{"compound": "Ga2Sc2La2O", "space_group": "I4/mmm, tetragonal", "system": "temperature: 300, mass of: La, mass: 87.6", "method": "Boltzmann equation in r2SCAN, with La's mass set to 87.6", "r²SCAN BTE mode-averaged phonon linewidth normalized by frequency at 300 K with mass substitution on one element [%]": 0.84, "relative coherence contribution to the lattice thermal conductivity at 300 K (BTE, r2SCAN, one element's mass changed) [%]": 0.85, "four-phonon contribution to the total scattering rate of heat-carrying phonons at 300 K with one element's mass modified (BTE, r2SCAN) [%]": 6.6, "phonon mean free path at 50% cumulative lattice thermal conductivity at 300 K (BTE, r2SCAN, one element's mass changed) [nm]": 52.1}
{"compound": "PtHf6C4", "space_group": "Cmcm, orthorhombic", "system": "temperature: 300, mass of: C, mass: 60.0", "method": "Boltzmann equation in r2SCAN+rVV10, with C's mass set to 60", "r²SCAN BTE mode-averaged phonon linewidth normalized by frequency at 300 K with mass substitution on one element [%]": 0.39, "relative coherence contribution to the lattice thermal conductivity at 300 K (BTE, r2SCAN, one element's mass changed) [%]": 1.83, "four-phonon contribution to the total scattering rate of heat-carrying phonons at 300 K with one element's mass modified (BTE, r2SCAN) [%]": 2.4, "phonon mean free path at 50% cumulative lattice thermal conductivity at 300 K (BTE, r2SCAN, one element's mass changed) [nm]": 60.5}